Computed values

| Compound | Space group | Case | Theory | Strain energy per atom [meV/atom] | Uniaxial normal stress (compression negative) [GPa] |
|---|---|---|---|---|---|
| SiC | P3m1 | -2% uniaxial strain along [1-100] | Vashishta (force field) | 4.366 | -6.735 |